According to DD-RSH-CAM, Mo replacing Zn in MgZnO2 in Pmc21 (alloy with an ordered atomic arrangement) (remark: this charge state isn't settled) has a minimum Mo–O interatomic distance in charge state 0 of 2.00 Å and a Δr(Mo) from the lattice site, q = 0 of 0.34 Å.